Simulation summary

Mn4Co5 (I4/mmm) (uniaxial strain ε = +1.2% along [100]) was studied in HSE06 hybrid DFT, where its net moment equals 2.63 μB per atom.